Simulation summary

| crystal | case | functional | remark | result |
|---|---|---|---|---|
| [RhCl(CO)$_{2}$]2 + O$_{2}$ thermal ALD of Rh on an Rh(211) substrate | doses: 10 Pa for 2 s then 100 Pa for 10 s, with 5 s purges | a mean-field microkinetic model on optB88-vdW//rev-vdW-DF2 (worse than guessing on published processes) | this model missed its lab check; every site acts as a step edge in the model; the model has no sink for the precursor's carbon, so any that stays limits growth; saturation is unsure, as dense layers rebuild the surface; no growth of Rh; that may be false, as this functional puts deposition too far uphill | net Rh loading per cycle at T = 100 °C 0.016 atoms/nm² |
| thermally driven atomic layer deposition of RhSi on RhSi(011) (MnP prototype, b < a < c, Si termination) with a three-pulse RhF$_{6}$–SiCl$_{4}$–H$_{2}$ cycle | doses: 10 Pa for 2 s then 100 Pa for 10 s then 100 Pa for 10 s, with 5 s purges | a mean-field microkinetic model on r2SCAN+rVV10//rev-vdW-DF2 (worse than guessing on published processes) | this model missed its lab check; saturation is unsure, as dense layers rebuild the surface; self-limited growth, off the film's composition; not yet steady | net Rh loading per cycle at T = 100 °C 0.24 atoms/nm²; net Si loading per cycle at T = 100 °C 0.00 atoms/nm² |